Within HSEsol, monoclinic Ba₆STeSe₄ (space group C2/m) is found to have a computed smallest direct gap of 2.830 eV.
CuHg2BS4 (space group I-4) was studied in LDA, where its computed smallest direct gap equals 0.309 eV.
Within evGW0@r2SCAN, trigonal PtHgS₂ (space group P3m1) is found to have a computed smallest direct gap of 1.810 eV.
Within r2SCAN, Al4NP2Sb (space group P-4m2) (+1.6% biaxial strain in the (110) plane) is found to have a computed smallest direct gap of 0.463 eV.
Within rMS-RPBEl, monoclinic HfSn₄S₁₀ (space group C2/m) is found to have a computed smallest direct gap of 1.504 eV.
Within PBEsol, orthorhombic silicon diselenide (space group Ibam) is found to have a computed smallest direct gap of 1.524 eV.
Within HSE06, Ga3In2As4Sb (space group Imm2) is found to have a computed smallest direct gap of 0.333 eV and a hole mass (harmonic mean over directions) of 0.071 m_e.
HgZnSe2 (space group R3m) was studied in HSE06, where its computed smallest direct gap equals 0.745 eV.
Within mTASK, MgTlF₃ fluoroperovskite (at 2 GPa) is found to have a computed smallest direct gap of 6.570 eV.
monoclinic Cd₃In₂GaP₃Se₃ (space group Cm) (at 3 GPa) was studied in GLLB-SC, where its computed smallest direct gap equals 1.599 eV.
Within HSE06, YScIn2N4 (space group Cmmm) is found to have a computed smallest direct gap of 1.048 eV.
monoclinic bismuth telluride bromide (space group P2₁/m) was studied in GW (G0W0 from PBE), where its computed smallest direct gap equals 2.105 eV. Experimentally, BiTeBr (P3m1) has a smallest direct gap of 0.59 eV (absorption edge).
tetragonal ordered Cd₀.₅Zn₀.₅SiAs₂ (space group I-4) was studied in PBEsol+D3, where its computed smallest direct gap equals 1.000 eV.
Sr2CaSe3 (space group P-3m1) was studied in HSE06, where its computed smallest direct gap equals 3.821 eV.
Within PBEsol+SOC, rhombohedral Cd₂AlBiO₆ (space group R3) is found to have a computed smallest direct gap of 0.859 eV.
MgZnSe2 (space group P3m1) (-3% uniaxial strain along [0001], other dimensions held) was studied in HSE06, where its computed smallest direct gap equals 2.778 eV.